Calculated properties

Compound & Case & Method & Remark & Silicon 2p core-electron binding energy relative to its average inside the Si with the defect absent [eV] & Si 2p core-level shift in the initial-state approximation, relative to the average for atoms inside the silicon in the absence of the defect [eV] & Core-hole relaxation contribution to the Si 2p photoelectron binding-energy shift, with zero at the mean line inside the defect-free silicon [eV] \\
\hline
SiO2-on-silicon system with (110) substrate orientation & Si atom (bonded to 3 O at 1.62 to 1.64 Å and 1 Si at 2.41 Å; 1.2 Å from the defect's centre; 4.0 Å into the amorphous SiO2 from the interface) at an O vacancy (charge 0; 3.4 Å into the amorphous SiO2 from the interface) in a stack & PBEsol ΔSCF on HSE06 geometries & atoms' shifts narrowly missed their lab check; one small model of the interface; the frozen core made Si's shifts 12% too large in test molecules; includes this model's interface dipole & 3.07 & 1.27 & 1.80 \\